Relaxed structures from a DFT study of an O vacancy near the interface of Al2O3 on In-terminated InAs(001)

They can include metastable forms and reference structures, such as a clean host or a free molecule. Learned potentials proposed many of the starting structures, and made any amorphous part.

A periodic cell (Al62As40H2In48O103), relaxed in HSE06:
255
Lattice="12.2171 0 0 0 12.2171 0 -0.1269 -0.2775 28.9809" pbc="T T T"
In 3.319 5.444 0.01
In 2.67 0.146 0.32
In 6.326 8.768 0.508
In 11.92 8.996 0.53
In 6.155 2.978 0.617
In 8.952 6.138 0.582
In 9.277 11.787 0.617
As 1.407 4.205 1.451
As 4.464 7.325 1.643
As 1.442 10.558 1.789
As 10.741 1.332 1.871
As 4.393 1.468 1.855
As 7.437 10.596 1.996
As 7.549 4.571 2.119
As 10.61 7.416 2.126
In 0.075 5.793 3.249
In 3.003 8.952 3.207
In 2.866 2.998 3.33
In 9.157 2.91 3.352
In 0.021 12.066 3.437
In 5.895 12.143 3.426
In 5.915 6.044 3.484
In 9.044 9.041 3.461
As 1.501 7.433 4.799
As 1.484 1.416 4.937
As 7.557 1.401 4.862
As 4.413 4.446 4.929
As 10.705 4.399 4.878
As 4.448 10.483 4.862
As 10.629 10.564 4.921
As 7.508 7.53 4.966
In 6.017 2.919 6.393
In 9.105 5.941 6.351
In 12.157 8.949 6.354
In 2.984 12.049 6.409
In 9.065 12.083 6.42
In 12.138 2.883 6.464
In 2.955 5.994 6.472
In 6.011 9.059 6.468
As 4.517 1.363 7.931
As 7.561 4.445 7.906
As 10.608 7.452 7.912
As 1.434 10.52 7.896
As 10.579 1.383 7.965
As 1.43 4.43 7.974
As 4.526 7.496 7.98
As 7.545 10.579 7.983
In 9.078 8.986 9.442
In 3.012 9.075 9.44
In 12.118 12.037 9.429
In 2.975 2.886 9.453
In 9.051 2.929 9.47
In 6.05 5.937 9.491
In 12.074 5.907 9.488
In 6.033 12.111 9.526
As 1.486 7.466 10.844
As 1.409 1.369 10.969
As 7.549 1.45 11.048
As 4.517 4.368 10.994
As 7.578 7.463 11.013
As 10.611 10.519 10.955
As 4.477 10.604 11.032
As 10.561 4.384 11.076
In 2.937 5.937 12.401
In 0.02 8.983 12.362
In 6.013 9.003 12.493
In 9.098 12.076 12.469
In 2.954 -0.044 12.559
In 12.094 2.807 12.571
In 6.003 2.911 12.647
In 9.099 5.982 12.617
As 4.361 7.507 13.903
As 10.829 7.489 13.916
As 7.489 10.639 13.934
As 1.414 4.433 13.985
As 1.411 10.556 13.969
As 10.647 1.21 14.174
As 4.448 1.392 14.216
As 7.459 4.529 14.195
In 9.219 9.161 15.168
In 8.762 2.57 15.36
In 3.164 3.287 15.53
In 2.934 9.142 15.535
In -0.006 5.947 15.574
In 5.715 6.019 15.61
H 8.294 7.702 15.674
In 12.016 11.665 15.714
In 5.884 11.876 15.706
O 7.206 1.311 15.983
O 4.732 10.085 16.116
O 10.998 9.908 16.269
O 4 5.019 16.48
O 10.961 5.171 16.897
O 6.395 7.568 16.864
O 1.405 6.738 16.991
O 1.173 0.085 17.213
O 3.778 7.706 17.168
Al 5.17 8.766 17.214
O 2.366 2.641 17.347
O 8.308 9.819 17.262
O 8.921 2.648 17.404
O 1.741 9.636 17.484
Al 3.039 6.101 17.565
Al 7.953 8.077 17.575
O 9.743 7.74 17.651
Al 7.269 1.354 17.753
O 11.454 1.801 17.78
O 6.008 0.078 17.904
Al 0.916 1.693 17.933
O 8.195 5.339 17.865
Al 9.822 5.977 17.854
Al 10.74 9.201 17.861
Al 1.337 8.085 18.149
O 8.657 0.454 18.444
Al 1.853 11.162 18.377
Al 8.672 10.948 18.539
Al 8.22 3.766 18.565
O 5.679 9.635 18.612
Al 9.983 1.746 18.703
O 6.717 2.792 18.695
O 10.434 10.669 18.805
O 11.996 8.462 18.928
O 3.42 11.498 18.908
Al 2.91 3.172 18.968
O 2.616 4.918 18.957
Al 5.097 11.26 18.978
O 7.51 7.745 19.277
O 5.535 5.159 19.39
O 2.402 7.391 19.362
O 1.577 2.152 19.596
O 10.024 5.917 19.605
O 9.228 3.041 19.841
Al 6.401 6.52 19.9
O 0.783 11.556 19.862
Al 5.775 3.558 19.988
O 8.051 10.207 19.961
O 4.213 2.672 20.067
Al 6.569 9.173 20.187
Al 11.191 11.517 20.157
O 10.636 0.946 20.29
O 0.236 6.199 20.398
O 5.277 7.835 20.39
O 11.547 3.398 20.541
Al 1.974 5.757 20.451
Al 11.156 5.045 20.599
Al 11.649 7.849 20.592
Al 3.571 7.945 20.552
O 5.561 10.864 20.737
Al 9.116 6.578 21.013
Al 0.859 2.83 21.053
O 9.905 8.141 21.066
O 3.038 9.47 21.24
O 7.483 6.061 21.252
Al 1.536 -0.005 21.386
Al 10.106 2.393 21.36
O 6.64 3.594 21.504
O 1.745 4.267 21.547
O 3.148 6.559 21.55
Al 8.903 9.731 21.457
O 10.593 10.548 21.527
O 3.287 0.166 21.602
O 5.905 1.172 21.748
Al 4.226 1.739 21.672
O 7.327 8.782 21.933
Al 4.108 10.768 21.867
O 10.135 5.428 21.997
O 0.351 8.329 21.954
O 0.826 1.436 22.112
O 8.792 1.631 22.287
Al 6.607 11.843 22.278
O 0.853 10.979 22.424
O 8.246 11.159 22.352
Al 1.705 9.401 22.498
Al 7.148 2.328 22.698
Al 7.026 5.068 22.67
O 3.648 2.813 22.899
O 11.016 3.02 23.001
O 5.275 5.131 23.017
Al 4.177 6.53 23.006
Al 11.442 10.784 23.08
O 5.354 10.978 23.153
Al 6.461 8.025 23.322
Al 8.995 0.192 23.423
Al 1.713 4.563 23.357
O 0.324 5.622 23.435
O 10.87 0.23 23.503
O 8.108 3.913 23.475
Al 10.812 4.957 23.618
O 2.999 10.434 23.592
Al 12.095 1.71 23.668
O 7.22 0.609 23.813
Al 0.149 7.476 23.817
O 1.868 8.256 23.791
Al 4.677 3.736 23.939
O 7.315 6.526 23.914
O 2.988 5.613 24.077
O 6.07 2.701 24.213
O 11.56 9.407 24.163
O 1.136 3.17 24.294
O 10.643 6.736 24.269
Al 4.252 11.312 24.439
O 6.543 9.01 24.907
O 8.948 11.282 24.908
O 4.428 0.661 25.094
Al 2.618 9.213 25.092
Al 8.361 3.612 25.16
O 0.6 0.945 25.263
Al 6.433 1.264 25.315
O 10.054 4.248 25.272
Al 7.48 10.419 25.457
O 4.454 4.406 25.609
Al 7.257 6.338 25.701
O 0.524 7.634 25.696
Al 3.615 6.01 25.776
O 3.518 7.825 25.787
O 4.217 10.153 25.764
O 8.149 2.015 25.91
Al 1.341 2.484 25.896
Al 11.985 9.295 25.896
Al 10.401 6.872 25.976
O 1.427 10.223 26.014
Al 5.17 8.444 26.102
O 7.238 4.587 26.167
O 6.441 11.682 26.164
O 5.649 6.751 26.299
O 8.688 7.056 26.42
O 11.364 10.924 26.442
Al 0.645 11.815 26.431
Al 9.671 11.144 26.524
Al 4.088 1.326 26.683
O 5.644 2.145 26.794
O 2.738 2.294 26.832
Al 5.659 3.929 26.767
Al 10.916 4.069 26.826
O 10.688 8.411 26.835
O 8.397 9.922 26.878
O 0.203 3.185 27.014
O 11.465 5.743 26.953
O 2.404 5.724 27.083
Al 0.83 6.64 27.128
Al 5.131 10.932 27.097
Al 8.715 1.777 27.603
O 9.437 0.173 27.689
Al 9.084 8.54 27.708
O 5.538 9.33 27.674
O 4.063 -0.107 27.785
O 10.077 2.881 27.84
O 0.925 0.363 28.026
H 9.314 5.09 28.118
O 5.048 4.238 28.403
O 0.914 7.568 28.555
In 11.965 2.093 28.799
O 7.592 1.653 28.892
O 7.99 7.689 28.865
O 10.007 9.687 28.925

A periodic cell (Al62As40H2In48O103, charge +2), relaxed in HSE06:
255
Lattice="12.2171 0 0 0 12.2171 0 -0.1269 -0.2775 28.9809" pbc="T T T"
O 8.181 8.056 0.005
In 2.691 0.248 0.338
In 6.328 8.777 0.518
In 8.978 6.175 0.623
In 11.975 9.075 0.555
In 6.143 3.101 0.741
In 9.293 11.822 0.727
As 1.393 4.273 1.426
As 4.443 7.378 1.651
As 1.47 10.644 1.8
As 10.74 1.403 1.918
As 4.409 1.514 1.89
As 7.416 10.621 2.025
As 10.646 7.481 2.12
As 7.569 4.656 2.206
In 3.004 9.018 3.236
In 2.846 3.051 3.33
In 0.076 5.849 3.275
In 9.152 2.967 3.433
In 5.877 6.096 3.529
In 9.043 9.075 3.477
In 0.017 12.112 3.475
In 5.902 12.176 3.471
As 1.499 7.49 4.814
As 7.548 1.444 4.901
As 4.385 4.481 4.948
As 10.711 4.467 4.911
As 4.438 10.534 4.895
As 10.62 10.603 4.937
As 1.475 1.476 4.954
As 7.497 7.579 4.982
In 5.996 2.961 6.422
In 9.088 5.994 6.381
In 12.142 8.991 6.379
In 2.966 12.103 6.435
In 9.058 12.117 6.447
In 12.133 2.937 6.493
In 2.943 6.046 6.49
In 6 9.101 6.492
As 7.544 4.488 7.923
As 10.589 7.503 7.942
As 1.421 10.558 7.913
As 4.495 1.411 7.961
As 10.568 1.429 7.975
As 1.416 4.497 7.992
As 4.519 7.531 8.001
As 7.526 10.62 8.001
In 12.099 12.077 9.434
In 6.003 -0.083 9.541
In 2.957 2.955 9.464
In 9.034 2.967 9.477
In 6.038 5.972 9.515
In 12.065 5.966 9.517
In 9.04 9.023 9.466
In 2.99 9.099 9.453
As 1.468 7.519 10.899
As 1.388 1.428 10.953
As 7.521 1.481 11.043
As 4.494 4.424 11.027
As 10.576 10.564 10.954
As 10.547 4.425 11.079
As 7.547 7.499 11.056
As 4.45 10.618 11.053
In -0.008 9.069 12.38
In 9.062 -0.107 12.459
In 2.918 0.001 12.524
In 2.917 5.982 12.452
In 5.946 9.002 12.536
In 12.061 2.834 12.564
In 5.971 2.923 12.636
In 9.111 6.026 12.623
As 10.848 7.522 13.934
As 7.476 10.634 13.933
As 1.445 4.385 13.991
As 4.318 7.522 14.042
As 1.26 10.768 13.962
As 4.467 1.337 14.218
As 10.59 1.252 14.158
As 7.453 4.533 14.16
In 9.21 9.165 15.162
In 8.719 2.591 15.359
In 2.89 9.391 15.361
In 3.161 3.174 15.538
In 0.042 5.928 15.527
In 5.782 5.949 15.644
H 8.223 7.721 15.682
In 5.909 11.823 15.717
In 11.905 11.849 15.875
O 7.184 1.324 16.068
O 10.975 9.972 16.27
O 4.663 10.053 16.255
O 4.065 4.884 16.469
O 10.851 5.158 16.684
O 6.325 7.524 16.927
O 1.445 6.582 17.032
O 1.388 0.019 17.175
O 8.193 9.83 17.242
Al 5.035 8.652 17.296
O 2.355 2.601 17.409
O 9.109 2.669 17.388
O 1.852 9.554 17.391
Al 3.065 5.897 17.516
Al 9.729 5.961 17.649
O 3.741 7.523 17.58
O 9.7 7.749 17.615
Al 7.894 8.094 17.553
O 11.52 1.37 17.666
O 8.109 5.264 17.697
Al 7.229 1.276 17.812
Al 10.811 9.14 17.809
O 5.988 0.015 17.98
Al 0.997 1.547 17.995
Al 1.522 8.002 18.108
Al 1.941 11.046 18.323
O 8.671 0.426 18.437
Al 8.325 3.749 18.515
Al 8.675 10.907 18.506
Al 10.055 1.674 18.596
O 6.827 2.756 18.749
O 5.668 9.511 18.674
O 12.088 8.426 18.829
O 10.42 10.582 18.782
Al 2.867 3.091 19.038
O 2.59 4.843 18.982
Al 5.114 11.142 19.01
O 3.43 11.331 19.085
O 7.544 7.667 19.325
O 9.891 5.78 19.399
O 5.531 5.11 19.495
O 2.218 7.434 19.615
O 1.644 1.945 19.696
O 9.32 2.982 19.836
O 0.823 11.46 19.774
O 11.88 3.546 19.909
Al 5.861 3.513 20.015
Al 6.36 6.498 19.969
O 8.056 10.186 19.956
O 4.254 2.664 20.116
Al 11.262 11.44 20.057
O 10.683 0.87 20.209
Al 6.596 9.127 20.208
Al 1.812 5.75 20.34
Al 11.056 4.945 20.398
O 0.109 6.167 20.393
Al 11.707 7.844 20.508
O 5.328 7.804 20.611
Al 9.061 6.611 20.749
Al 3.595 7.738 20.666
O 5.637 10.77 20.787
O 9.946 8.136 20.885
Al 0.63 2.736 21.086
Al 1.655 -0.064 21.249
Al 10.028 2.174 21.262
O 7.47 6.101 21.301
O 3.193 6.199 21.422
O 3.137 9.281 21.382
Al 9.029 9.742 21.375
O 10.674 10.532 21.465
O 3.399 0.08 21.634
Al 4.255 1.662 21.646
O 6.743 3.548 21.564
O 5.936 1.074 21.726
O 1.702 4.201 21.71
O 10.07 5.464 21.796
Al 4.15 10.651 21.891
O 0.307 8.308 21.961
O 7.53 8.779 21.999
O 1.077 1.322 22.119
O 11.347 2.733 22.309
O 0.937 10.925 22.333
Al 6.639 11.697 22.274
O 8.823 1.673 22.435
Al 3.512 4.821 22.426
O 8.342 11.158 22.353
Al 1.715 9.325 22.508
Al 7.114 2.143 22.605
Al 6.998 5.116 22.68
O 3.906 2.975 22.824
O 5.208 5.096 22.998
Al 11.525 10.78 23.006
O 5.403 10.84 23.174
Al 1.103 4.544 23.441
Al 9.021 0.147 23.519
O 10.9 0.193 23.459
Al -0.025 1.544 23.535
O 8.423 4.473 23.541
O 12.096 5.713 23.494
Al 10.201 5.312 23.59
Al 7.124 8.209 23.555
O 3.04 10.376 23.625
O 7.189 0.53 23.812
Al -0.047 7.591 23.755
O 1.752 8.24 23.867
O 2.65 5.228 23.986
Al 4.942 3.708 24.104
O 7.095 6.598 24.087
O 11.538 9.452 24.142
O 6.458 2.84 24.167
O 10.248 7.002 24.234
O 0.755 3.071 24.277
Al 4.301 11.293 24.435
O 4.49 0.708 24.93
O 6.654 9.14 24.962
O 8.986 11.358 25.048
Al 8.331 3.662 25.123
Al 2.683 9.19 25.051
O 0.726 0.81 25.181
O 10.074 4.211 25.232
Al 6.555 1.282 25.358
Al 3.346 5.952 25.502
O 3.725 7.737 25.504
O 4.584 4.641 25.571
O 0.235 7.553 25.63
Al 7.512 10.555 25.62
Al 1.235 2.41 25.848
O 4.249 10.157 25.794
O 8.213 2.029 25.876
Al 7.298 6.39 25.918
Al 11.979 9.34 25.895
Al 10.45 7.01 25.994
O 1.459 10.127 26.029
O 7.25 4.618 26.21
Al 5.223 8.469 26.236
O 6.421 11.791 26.241
Al 0.744 11.782 26.44
Al 4.066 1.419 26.506
O 2.799 2.499 26.459
O 8.754 7.114 26.524
O 11.425 10.983 26.452
O 5.595 2.293 26.573
O 5.916 6.977 26.738
Al 9.739 11.148 26.7
Al 10.908 4.068 26.784
Al 5.654 4.057 26.853
O 2.304 5.788 26.937
O 10.664 8.557 26.86
O 0.184 3.159 27.001
O 11.379 5.756 26.984
O 8.376 9.997 27.015
Al 0.73 6.644 27.102
Al 5.084 11.033 27.144
Al 8.718 1.841 27.617
O 3.985 0.044 27.663
O 9.433 0.236 27.783
Al 9.101 8.599 27.799
O 5.487 9.466 27.764
O 10.071 2.941 27.859
O 1.02 0.464 27.96
H 9.163 5.076 28.149
O 4.967 4.264 28.438
O 0.903 7.679 28.435
O 7.44 1.825 28.737
In 11.942 2.153 28.837
O 10.079 9.813 28.922
In 3.143 5.292 28.951

A periodic cell (Al62As40H2In48O104), relaxed in r2SCAN:
256
Lattice="12.2171 0 0 0 12.2171 0 -0.1269 -0.2775 28.9809" pbc="T T T"
In 2.667 0.204 0.314
In 6.307 8.743 0.491
In 11.969 9.057 0.506
In 6.15 3.032 0.581
In 8.967 6.143 0.572
In 9.246 11.842 0.641
As 1.382 4.212 1.415
As 4.442 7.329 1.646
As 4.417 1.503 1.842
As 1.473 10.599 1.791
As 10.75 1.37 1.879
As 7.416 10.602 1.988
As 7.55 4.587 2.122
As 10.657 7.436 2.077
In 3.03 8.99 3.231
In 2.878 3.037 3.313
In 0.099 5.825 3.251
In 9.17 2.954 3.383
In 9.07 9.056 3.421
In 5.923 12.178 3.437
In 5.915 6.052 3.498
In 0.032 12.094 3.452
As 1.521 7.467 4.82
As 7.583 1.428 4.892
As 1.511 1.451 4.942
As 10.729 4.449 4.898
As 4.471 10.526 4.887
As 10.644 10.573 4.922
As 4.423 4.459 4.953
As 7.542 7.55 4.953
In 6.042 2.943 6.437
In 9.134 5.988 6.395
In 12.177 8.984 6.393
In 3.013 12.1 6.447
In 9.101 12.101 6.445
In 12.181 2.936 6.481
In 2.995 6.042 6.498
In 6.054 9.083 6.469
As 7.592 4.479 7.947
As 1.478 10.546 7.932
As 4.544 1.401 7.998
As 10.634 1.414 7.97
As 1.474 4.485 8.003
As 4.591 7.521 8.009
As 10.638 7.494 7.981
As 7.571 10.598 8.006
In 3.025 2.977 9.519
In 9.108 2.951 9.487
In 9.08 9.02 9.515
In 3.084 9.108 9.475
In -0.032 12.098 9.462
In 6.094 5.961 9.569
In 12.154 5.97 9.554
In 6.059 12.104 9.577
As 1.597 7.511 10.928
As 1.494 1.418 11.018
As 10.632 10.602 10.966
As 7.583 1.471 11.052
As 4.552 4.435 11.118
As 10.638 4.399 11.086
As 7.583 7.504 11.122
As 4.502 10.624 11.127
In 0.138 9.156 12.334
In 9.135 -0.068 12.517
In 12.157 2.833 12.617
In 3.016 6.031 12.607
In 9.185 5.987 12.635
In 3.072 0.082 12.675
In 6.043 2.876 12.701
In 5.932 8.963 12.652
As 11.047 7.484 13.786
As 7.59 10.579 13.934
As 1.301 10.844 13.998
As 1.554 4.343 14.096
As 10.636 1.306 14.23
As 7.555 4.494 14.169
As 4.455 7.453 14.29
As 4.713 1.295 14.408
In 9.274 8.92 15.028
H 8.264 7.45 15.31
In 2.93 9.43 15.353
In 0.129 5.965 15.527
In 8.86 2.686 15.564
In 3.415 3.253 15.623
In 11.876 11.878 15.948
In 6.242 5.876 16.043
In 6.358 11.626 16.018
O 10.908 9.975 16.215
O 7.365 1.375 16.281
O 4.657 10.079 16.382
O 4.245 5.006 16.611
O 10.81 5.771 16.771
O 1.639 6.668 16.939
O 6.427 7.796 16.919
O 1.464 -0.015 17.152
O 7.984 10.351 17.233
O 2.484 2.627 17.416
O 7.873 5.345 17.401
Al 4.992 8.673 17.404
O 1.8 9.483 17.411
Al 9.391 6.299 17.511
O 11.623 1.38 17.645
O 9.425 3.075 17.554
O 9.296 8.1 17.624
Al 3.169 5.953 17.667
Al 10.625 9.291 17.791
Al 1.127 1.542 17.936
Al 7.59 8.71 17.947
Al 7.263 1.433 18.028
Al 1.205 7.977 18.057
O 6.104 0.108 18.213
O 3.933 7.505 18.222
Al 1.955 10.995 18.319
Al 8.399 4.054 18.616
Al 8.653 11.234 18.608
O 8.762 0.748 18.654
Al 10.378 2.057 18.743
O 11.808 8.39 18.728
O 5.887 9.552 18.665
O 10.387 10.773 18.732
O 6.93 2.98 18.804
O 2.554 4.888 19.008
O 3.499 11.211 18.972
Al 2.892 3.145 19.089
Al 5.176 11.157 19.091
O 9.449 5.638 19.241
O 5.478 5.153 19.46
O 7.477 7.666 19.466
O 1.643 1.976 19.642
O 11.688 3.358 19.631
O 1.821 7.444 19.584
O 0.825 11.441 19.756
O 8.078 10.14 19.885
O 4.291 2.632 20.079
O 9.328 3.237 20.079
Al 5.831 3.585 20.076
Al 6.205 6.548 20.054
Al 11.255 11.51 20.077
Al 10.753 4.752 20.225
O 12.064 5.997 20.155
Al 3.451 7.827 20.22
O 10.746 0.968 20.302
Al 1.648 5.714 20.384
Al 11.596 7.706 20.43
Al 6.539 9.134 20.408
O 5.196 7.888 20.559
Al 8.89 6.64 20.722
O 9.857 8.113 20.822
O 5.6 10.718 20.832
Al 0.522 2.716 20.951
O 2.993 9.329 21.165
Al 1.636 -0.13 21.275
O 7.343 6.106 21.336
O 3.056 6.436 21.338
Al 9.939 2.18 21.38
Al 8.974 9.719 21.397
O 10.629 10.529 21.437
O 1.453 4.203 21.481
O 3.38 -0.008 21.562
Al 4.223 1.596 21.611
O 6.694 3.566 21.617
O 5.941 1.045 21.654
O 9.992 5.504 21.689
O 0.217 8.169 21.875
O 0.973 1.291 22.018
O 7.396 8.826 22.034
Al 4.082 10.521 21.962
O 11.302 2.815 22.302
Al 1.62 9.214 22.326
O 0.878 10.853 22.313
O 8.307 11.207 22.279
Al 6.591 11.705 22.287
O 8.745 1.694 22.518
Al 7.006 2.149 22.641
Al 7.009 5.148 22.764
Al 3.942 6.417 22.84
O 3.821 2.648 22.906
O 5.197 5.162 22.939
Al 11.47 10.774 23.001
Al 1.329 4.58 23.246
O 4.777 7.883 23.248
O 5.384 10.855 23.203
O 10.865 0.214 23.439
O -0.037 5.641 23.389
Al 8.962 0.148 23.511
Al -0.012 1.602 23.487
O 8.463 4.42 23.5
Al 10.266 5.242 23.482
Al 6.49 8.14 23.453
O 3.029 10.376 23.563
Al -0.048 7.489 23.712
O 1.749 8.213 23.744
O 7.117 0.531 23.817
Al 4.729 3.734 23.875
O 2.728 5.541 23.931
O 7.158 6.596 24.036
O 11.497 9.399 24.089
O 6.317 2.871 24.174
O 0.945 3.119 24.171
O 10.333 6.899 24.211
Al 4.26 11.295 24.44
O 4.498 0.677 25.033
O 6.554 9.066 25.025
Al 2.657 9.157 24.968
O 8.925 11.299 24.977
O 0.713 0.851 25.127
Al 8.34 3.649 25.093
O 10.104 4.136 25.189
Al 6.464 1.28 25.346
O 4.471 4.563 25.491
Al 3.303 5.937 25.616
O 0.295 7.529 25.6
Al 7.461 10.461 25.59
O 3.519 7.731 25.736
Al 1.29 2.449 25.772
Al 7.285 6.416 25.824
Al 11.973 9.305 25.827
O 4.188 10.146 25.78
O 8.17 2.016 25.853
O 1.43 10.131 25.93
Al 10.426 6.967 25.964
O 7.247 4.625 26.149
Al 5.146 8.424 26.201
O 6.43 11.743 26.256
O 11.396 10.959 26.351
Al 0.715 11.774 26.352
O 8.739 7.109 26.506
Al 4.072 1.408 26.589
O 2.762 2.439 26.6
O 5.83 6.885 26.636
Al 9.714 11.145 26.591
O 5.613 2.269 26.684
Al 10.913 4.039 26.741
Al 5.626 4.071 26.733
O 10.694 8.508 26.849
O 0.176 3.117 26.928
O 2.227 5.644 26.987
O 11.359 5.733 26.968
O 8.394 9.98 26.988
Al 0.715 6.617 27.09
Al 5.068 10.986 27.118
Al 8.723 1.806 27.567
O 3.998 0 27.712
O 9.509 0.231 27.7
O 5.449 9.409 27.747
O 10.059 2.928 27.831
Al 9.106 8.577 27.767
O 0.972 0.376 27.928
H 9.12 5.045 28.093
O 4.983 4.281 28.364
O 0.921 7.621 28.449
In 11.928 2.065 28.74
O 7.541 1.652 28.803
In 3.131 5.213 28.95
O 10.06 9.778 28.93
O 8.045 7.757 28.961
